fluorite calcium fluoride, P-on-F substitution | r²SCAN | P–F nearest-neighbour bond length for charge +6 1.61 Å | displacement of P from the lattice site in charge state +6 0.01 Å | P–F nearest-neighbour bond length for charge +4 1.66 Å | displacement of P from the lattice site in charge state +4 1.96 Å | P–F nearest-neighbour bond length for charge +2 1.75 Å | displacement of P from the lattice site in charge state +2 0.22 Å